We ran r²SCAN+rVV10 on Bi incorporated on the La sublattice (BiLa) in rhombohedral La2SnI2 (#166) (1 in 14) and found that its substitution energy is 2.2 eV.
We ran optB88-vdW on Rh incorporated on the In sublattice (RhIn) in trigonal InSiTe3 (#162) (1 in 6) (remark: doubtful: it includes the strain energy of another functional's geometry) and found that its substitution energy is 0.2 eV.
When Pd incorporated on the Ag sublattice (PdAg) in trigonal AgCuAl3 (#164) (1 in 8) is calculated with BEEF-vdW (remark: doubtful: it includes the strain energy of another functional's geometry), the substitution energy is -2.2 eV.
We ran PET-OMat-S (machine-learned potential) on Bi incorporated on the Cd sublattice (BiCd) in B1 CdSe (1 in 16) and found that its substitution energy is 0.2 eV.
We ran TM on Ge incorporated on the Si sublattice (GeSi) in cubic Sc4Si3 (#220) (1 in 12) (remark: doubtful: it includes the strain energy of another functional's geometry) and found that its substitution energy is -0.3 eV.
We ran PBEsol on Pd incorporated on the Ir sublattice (PdIr) in cubic Sr2Ca6Ir (#225) (1 in 4) and found that its substitution energy is -0.4 eV.
We ran MS1 on Sn incorporated on the Al sublattice (SnAl) (site 1 of 5) in trigonal InAl5P4Sb2 (#156) (1 in 15) (remark: doubtful: it includes the strain energy of another functional's geometry) and found that its substitution energy is 2.0 eV.
When I incorporated on the S sublattice (IS) (site 6 of 8) in trigonal ZnS (#156) (1 in 24) is calculated with PBEsol, the substitution energy is 2.6 eV.
We ran PBEsol on Si incorporated on the Ga sublattice (SiGa) (5-fold site) in rhombohedral Ga2O3 (#160) (1 in 14) (remark: doubtful) and found that its substitution energy is -1.2 eV.
We ran LDA on B incorporated on the N sublattice (BN) in cubic SiN2 (#205) (1 in 16) (remark: doubtful: it includes the strain energy of another functional's geometry) and found that its substitution energy is 5.2 eV.
When Pd incorporated on the Sn sublattice (PdSn) in A15 Nb3Sn (1 in 8) is calculated with PET-OMat-S (machine-learned potential), the substitution energy is 0.5 eV.
We ran PBEsol on P incorporated on the Sb sublattice (PSb) (5-fold site) in orthorhombic Sr2Ir4SnSb3 (#21) (1 in 9) and found that its substitution energy is -0.7 eV.
When Cl incorporated on the O sublattice (ClO) (4-fold site) in orthorhombic LaTiO3 (#62) (1 in 24) is calculated with PBEsol, the substitution energy is 5.0 eV.
When F incorporated on the N sublattice (FN) in rock-salt MnN (1 in 16) is calculated with PBEsol (remark: not the ground state), the substitution energy is -1.4 eV.
When B incorporated on the Be sublattice (BBe) in behoite (BeH2O2) (1 in 8) is calculated with HSE06 (remark: doubtful: it includes the strain energy of another functional's geometry), the substitution energy is 4.7 eV.
When In incorporated on the Ge sublattice (InGe) (site 1 of 2) in tetragonal LaGe2TaO8 (#82) (1 in 4) is calculated with BLYP (remark: doubtful: it includes the strain energy of another functional's geometry), the substitution energy is 0.5 eV.